Within rev-vdW-DF2, the reaction C2H5* → C2H4* + H* on Ni/Si-terminated NiSi(111) (remark: not checked against measurements) is found to have a ΔE$_{rxn}$ (species adsorbed separately) of -0.17 eV.
The reaction Si-O + H2S → Si-SH + H-O of one molecule with one Si-O bond in amorphous SiO$_{2}$ network (attack at the Si of one SiO4 unit, 1.64 Å bond picked for low final-state energy, leaving O shared by 2 Si with a bridging angle of 128°) was studied in r²SCAN on r²SCAN+rVV10 geometries (remark: the same calculation in r2SCAN+rVV10 missed its lab check on reaction energies; a learned potential made the glass), where its reaction energy relative to the gas-phase molecule and the pristine glass (negative = exothermic) equals 0.25 eV.
The reaction [C2H2N3]H* + HfCp(NMe2)3 → [C2H2N3]Hf(C5H5)(NMe2)2* + HNMe2 (HfCp(NMe2)3 = (cyclopentadienyl)tris(dimethylamido)hafnium) at a full inhibitor layer of 1,2,4-triazole (bound by triazole → C2H3N3*; 3.8 per nm²), less one molecule per cell, on bare Ru(0001) (1.57 nm² cell) was studied in rev-vdW-DF2//r²SCAN+rVV10 (remark: not checked against measurements), where its reaction energy before product desorption, relative to the separated reactants equals -1.18 eV.
the splitting of surface-bound BN into adsorbed boron and nitrogen atoms on Mo(110) was studied in rev-vdW-DF2 (remark: not checked against measurements), where its ΔE$_{rxn}$ (species adsorbed separately) equals 0.49 eV.
Within rev-vdW-DF2, the reaction Si(CH3)2(N(C(CH3)(NCH3))(CH3))* → Si(CH3)(N(C(CH3)(NCH3))(CH3))* + CH3* on Ir(111) (remark: not checked against measurements) is found to have a ΔE$_{rxn}$ (species adsorbed separately) of -0.45 eV.
Within RPBE//rev-vdW-DF2, the loss of one F atom from adsorbed CFO to the Rh(111) surface, leaving CO* and F* (remark: not checked against measurements) is found to have a ΔE$_{rxn}$ (species adsorbed separately) of -0.71 eV.
Within RPBE//rev-vdW-DF2, TaF$_{2}$* → TaF* + F* on the N-terminated ε-TaN(10$\bar{1}$1) surface (remark: this method puts whole depositions too far uphill) is found to have a ΔE$_{rxn}$ (species adsorbed separately) of -0.27 eV.
The reaction O-H* + HfCp2Me2 → O-Hf(C5H5)Me2* + CpH (HfCp2Me2 = bis(cyclopentadienyl)dimethylhafnium) on amorphous TiO2 with 4.1 OH per nm² (1.46 nm² cell) was studied in optB88-vdW//r²SCAN+rVV10 (remark: not checked against measurements; one patch of a glass that a learned potential made), where its reaction energy before product desorption, relative to the separated reactants equals -1.63 eV, its overall reaction energy, separated reactants to separated products equals -0.86 eV, its energy of the separated products relative to the separated reactants, with surface annealing equals -0.96 eV and its desorption energy E$_{des}$ of the gas-phase product equals 0.77 eV.
Within optB88-vdW//rev-vdW-DF2, the reaction H2* + F* → HF* + H* on Al/Ir-terminated IrAl(110) (remark: not checked against measurements) is found to have a ΔE$_{rxn}$ (species adsorbed separately) of -0.01 eV.
The reaction Ga-O + H2O → Ga-OH + H-O of one molecule with one Ga-O bond in amorphous Ga$_{2}$O$_{3}$ network (one representative bond, d(Ga–O) = 1.84 Å, forming ∠Ga–O–Ga = 114° and 114°, attacked Ga bound to 4 O, leaving O to 3 Ga) was studied in r²SCAN on r²SCAN+rVV10 geometries (remark: the same calculation in r2SCAN+rVV10 missed its lab check on reaction energies; a learned potential made the glass; other bonds change too; the search is unsure in glasses with a metal; the attacked bond doesn't fully break), where its reaction energy relative to the gas-phase molecule and the pristine glass (negative = exothermic) equals 0.05 eV.
The reaction Ru(EtCp)2 → C14H17Ru* + H* (by C-H scission; Ru(EtCp)2 = bis(ethylcyclopentadienyl)ruthenium) on clean W(110) (1.13 nm² supercell) was studied in rev-vdW-DF2//r²SCAN+rVV10 (remark: not checked against measurements), where its reaction energy before product desorption, relative to the separated reactants equals -4.37 eV.
The reaction Si-H* + MoO2Cl2 → Si-MoO2Cl* + HCl (with one of its O inserted into a bond of the surface) on Si(100)-2×1:H, with a single H on every dimer atom (1.18 nm² supercell) was studied in r²SCAN+rVV10 (remark: not checked against measurements; a structure isn't fully relaxed; other bonds change too), where its overall reaction energy, separated reactants to separated products equals 0.76 eV and its desorption energy E$_{des}$ of the gas-phase product equals 0.55 eV.
The reaction MoCl5 → MoCl4* + Cl* at a full inhibitor layer of bis(dimethylamino)dimethylsilane (bound by SiMe2(NMe2)2 + H* → SiC4H12N* + C2H7N; 1.7 per nm²) on a-HfO$_{2}$ (6.7 OH/nm²) (1.19 nm² supercell) was studied in r²SCAN+rVV10 (remark: not checked against measurements; a surface atom is drawn up, over an unknown barrier; one patch of a glass that a learned potential made), where its reaction energy before product desorption, relative to the separated reactants equals -2.18 eV.
Within rev-vdW-DF2, the reaction Al(N(CH$_{3}$)$_{2}$)(CH$_{3}$)* → Al(CH$_{3}$)* + N(CH$_{3}$)$_{2}$* on Al/Sc-terminated Al$_{3}$Sc(111) (remark: this method puts whole depositions too far uphill) is found to have a ΔE$_{rxn}$ (species adsorbed separately) of 0.37 eV.
loss of one O atom from adsorbed HCHO to the surface, forming CH$_{2}$* and O*, on Al-terminated RuAl(100) was studied in optB88-vdW//rev-vdW-DF2 (remark: not checked against measurements), where its ΔE$_{rxn}$ (species adsorbed separately) equals -0.58 eV.
Within RPBE//rev-vdW-DF2, the reaction Ti(N(CH3)2)2(Cp)* → Ti(N(CH3)2)2* + (Cp)* on Si-terminated C54-TiSi2(111) (remark: this method puts whole depositions too far uphill; the surface itself rearranges) is found to have a ΔE$_{rxn}$ (species adsorbed separately) of -0.08 eV.
The reaction SiH2* → SiH* + H* (decomposition of an adsorbed fragment; the group's H moves to a surface Ge atom that is two bonds from its site) bridging the two atoms of one dimer (Ge and Ge) on Ge-terminated Si(001)-(2×1), clean apart from the reaction site, with Ge as the top atomic layer (2.36 nm² surface cell) was studied in RPBE//r²SCAN+rVV10 (remark: not checked against measurements; the path was followed in a higher electronic state), where its E$_{rxn}$ equals 0.67 eV.
The reaction [C2H6N]* + Ru(chd)(CO)3 → [C2H6N]Ru(chd)(CO)2* + CO (Ru(chd)(CO)3 = tricarbonyl(1,3-cyclohexadiene)ruthenium) at a full inhibitor layer of bis(dimethylamino)dimethylsilane (bound by SiMe2(NMe2)2 → SiC4H12N* + C2H6N*; 1.1 per nm²) on clean TiN(100) (1.78 nm² supercell) was studied in r²SCAN+rVV10 (remark: not checked against measurements; its electronic state is in doubt), where its reaction energy before product desorption, relative to the separated reactants equals 0.42 eV and its overall reaction energy, separated reactants to separated products equals 0.55 eV.
The reaction O-H* + InEt3 → O-InEt2* + C2H6 (first ligand exchange) on hydroxylated rutile SnO$_{2}$(110) with 4.7 terminal OH and 4.7 μ-OH per nm² (1.29 nm² surface cell) was studied in r²SCAN+rVV10 (remark: not checked against measurements; sensitive to the slab's thickness), where its energy of reaction from isolated reactants to isolated products, at the best site identified equals -2.38 eV.
Within r²SCAN+rVV10//rev-vdW-DF2, HI_ads + O_ads -> OH_ads + I_ads on CoSi$_{2}$(111) (Si-terminated) (remark: not checked against measurements) is found to have a ΔE$_{rxn}$ (species adsorbed separately) of -1.96 eV.
Within r²SCAN+rVV10, the reaction [C2H3O2]* + MoCl5 → Cl* + [C2H3O2]MoCl4* at a full inhibitor layer of acetic acid (bound by AcOH + OH* → C2H3O2* + H2O; 5.6 per nm²), less one molecule per cell, on Cu2O(100) with 5.6 bridging OH per nm² (a model of copper's native oxide) (1.43 nm² cell) (remark: not checked against measurements; in the adsorbed product the ligand only bridges to the surface) is found to have a reaction energy before product desorption, relative to the separated reactants of -1.87 eV.
Within RPBE//rev-vdW-DF2, Ni–F bond cleavage in adsorbed NiF, leaving Ni* and F*, on NiSi$_{2}$(111) with Si termination (remark: this method puts whole depositions too far uphill) is found to have a ΔE$_{rxn}$ (species adsorbed separately) of -1.56 eV.
Within optB88-vdW//rev-vdW-DF2, the reaction Mo(CH3C(CH2)(CH3)N)((CH3)3CN)(N(CH3)2)2* → Mo((CH3)3CN)(N(CH3)2)2* + CH3C(CH2)(CH3)N* on Si-terminated hexagonal MoSi2(10-11) (remark: this method puts whole depositions too far uphill) is found to have a ΔE$_{rxn}$ (species adsorbed separately) of -0.60 eV.